Calculated properties

Task: estimate the HSE06@PBE result for the (10-10) surface of layered hexagonal AlN (8.6-Å-thick slab).
Answer: E_vac − E_CBM 2.70 eV
When AlN (wurtzite, P63mc) is measured, the electron affinity is 1.9 eV (298 K).

Q: What does PBE give for a (010) film of Cd2SnO4 (about 10 Å thick, with Mg for the outermost Cd)?
A: The E_vac − E_CBM is 5.29 eV.

Q: What does HSE06 give for the (111) surface of diamond (C) (8.2 Å film with H-terminated surfaces)?
A: The E_vac − E_CBM is 0.79 eV.

Q: What does PBEsol give for the (11-20) surface of trigonal InAlP2 (indium aluminum phosphide) [P3m1, #156] (14.0-Å-thick slab)?
A: The E_vac − E_CBM is 4.11 eV.

Q: What does HSE06@PBE give for the (010) surface of monoclinic ZrHfO4 (zirconium hafnium oxide) [P21/m, #11] (3.4-Å-thick slab)?
A: The E_vac − E_CBM is 2.15 eV.

Q: What does PBE give for the (100) surface of tetragonal SnGeO4 [P-421m, #113] (9.2-Å-thick slab)?
A: The E_vac − E_CBM is 6.27 eV.

Task: estimate the HSE06@PBE result for a freestanding sheet of CdI2-type MgI2 (1 layer thick).
Answer: E_vac − E_CBM 2.39 eV

Task: estimate the PBE+D3(BJ) result for a freestanding sheet of β-GaSe (2-layer slab).
Answer: E_vac − E_CBM 3.94 eV
When GaSe (phase not stated) is measured, the electron affinity is 3.35 eV.

Task: estimate the PBE result for the (100) surface of tetragonal TiSnO4 (titanium tin oxide) [I-4m2, #119] (7.8-Å-thick slab).
Answer: E_vac − E_CBM 4.47 eV

Q: What does LDA give for the (10-10) surface of 2H-SiC [P63mc, #186] (5.3 Å film with H-terminated surfaces)?
A: The E_vac − E_CBM is 1.90 eV.

Q: What does r2SCAN give for a freestanding sheet of SnMgO2 (tin magnesium oxide) (remark: doubtful)?
A: The E_vac − E_CBM is 2.93 eV.

Q: What does PBE give for the (11-20) surface of trigonal Ga2NAs [P3m1, #156] (3.6-Å-thick slab)?
A: The E_vac − E_CBM is 3.26 eV.